With CCSD(T)//PBE0-D3(BJ), we obtain for the gas-phase reaction SiMe(NMe2)3 + NH3 → Si(NH2)(NMe2)3 + CH4 a reaction enthalpy at 298 K of -67.7 kJ/mol. With ωB97M-V//ωB97X-D3(BJ), we obtain for the gas-phase dissociation ZnH(OiPr) → ZnH + OiPr (remark: not checked against measurements) a bond dissociation energy at 0 K of 3.77 eV. Calculations on the gas-phase abstraction Ru(C2H5)Cp(CO)2 + Cl → Ru(C2H4)Cp(CO)2 + HCl with PW6B95-D3(BJ)//ωB97X-D3(BJ) (remark: the same calculation in ωB97M-V missed its lab check on transition metals' reaction enthalpies) yield a reaction enthalpy at 298 K of -56.9 kJ/mol. Calculations on one Xe atom in SiO₂ (amorphous) (at one cell's lowest site, centred 3.23 Å from the nearest atom of the undisturbed glass, closest contact Xe to O 3.31 Å, at rest) with r²SCAN+rVV10 (remark: a learned potential made the glass) yield a Bader charge of Xe of 0.04 e, a largest displacement of an atom of the glass of 0.08 Å and a strain energy of the glass of 0.02 eV.